{"compound": "indium antimonide-IV", "space_group": "Cmcm", "system": "Sc atom occupying an In lattice site (site 1 of 2), 1/12 substitution", "method": "PBEsol", "cell parameter a [Å]": 5.952, "unit cell dimension b [Å]": 6.253, "c lattice constant [Å]": 17.27, "mean dopant-site bond length (CN = 8) [Å]": 3.140, "atomic volume change ΔΩ/Ω_0 [%]": -1.127}
{"compound": "Sr₂NiCu", "system": "(101̄0)-oriented slab, thickness ≈ 7 Å, indices referred to the ordered cell, Ag substituted for the outermost Cu", "method": "SCAN+rVV10", "work function Φ [eV]": 2.9}
{"compound": "W2TiMoSe8", "space_group": "Pmm2", "system": "neutral Se interstitial, 24-atom cell, from the pure elements", "method": "MS-PBEl", "remark": "doubtful: it includes the strain energy of another functional's geometry", "formation energy E_f [eV]": 3.0}
{"compound": "Rb2Co2NiS4", "space_group": "Fmmm", "system": "neutral Ni-on-Co antisite, 36-atom cell, from the pure elements", "method": "r2SCAN", "formation energy E_f [eV]": -0.2}
{"compound": "double perovskite strontium aluminum niobate", "system": "Pd atom occupying a Nb lattice site, 1/4 substitution", "method": "PBEsol", "remark": "doubtful: the moment doesn't fit the electron count, so bands are partly filled on this k-mesh", "total magnetic moment per cell [μB]": 0.751, "maximum atom-resolved spin moment [μB]": 0.137}
{"compound": "RhPd₂In₄", "space_group": "I4/mmm", "system": "neutral interstitial C, 28 atoms per supercell", "method": "optB88-vdW", "density of states within about 0.4 eV of the Fermi energy [states/eV per atom]": 0.458}
{"compound": "L12 MnPt₃", "space_group": "Pm3̄m", "system": "Ru atom occupying a Pt lattice site, 1/24 substitution", "method": "r2SCAN+rVV10", "remark": "doubtful", "density of states within about 0.4 eV of the Fermi energy [states/eV per atom]": 0.684, "near-E_F spin polarization [%]": 14.99, "total magnetic moment per cell [μB]": 33.22, "maximum atom-resolved spin moment [μB]": 4.095}
{"compound": "TaTi₃C₄", "space_group": "Cmmm", "method": "HISS", "density of states within about 0.4 eV of the Fermi energy [states/eV per atom]": 0.162}